Calculated properties

| Crystal | System | Method | Remark | C_Q (e²qQ/h) of ⁷¹Ga [MHz] |
|---|---|---|---|---|
| amorphous InGaZnO4 (cooled at 3 K/ps) | Ga atom (bonded to 4 O; 3.39 Å from the defect) at an O vacancy holding one H (charge -1; as H on metal; the missing O was bonded to 1 In, 1 Ga and 2 Zn; nearest metals Ga at 1.2 Å, Ga at 1.7 Å, Ga at 2.8 Å, Zn at 3.0 Å and In at 3.3 Å) | LAK on r²SCAN geometries | such values missed their lab check; a learned potential made the glass; it may ionize in a larger cell; metals trap two of the electrons, and in HSE06 such forms are almost never as stable as charge +1 | -10.8 |